r²SCAN with spin–orbit coupling + Boltzmann transport with a constant mean free path gives LiIrB (Fddd) (structure optimized with r2SCAN, axes chosen so that c > b > a) (remark: the same calculation in r2SCAN missed its lab check) an ordinary weak-field Hall coefficient at 295 K (negative if electron-like) (field along a) of 31.2 ×10⁻¹⁰ m³/C, an ordinary weak-field Hall coefficient at 295 K (negative if electron-like) (field along b) of 21.3 ×10⁻¹⁰ m³/C, an ordinary weak-field Hall coefficient at 295 K (negative if electron-like) (field along c) of -23.2 ×10⁻¹⁰ m³/C and an ordinary weak-field Hall coefficient at 295 K (negative if electron-like) (averaged over directions) of 9.75 ×10⁻¹⁰ m³/C.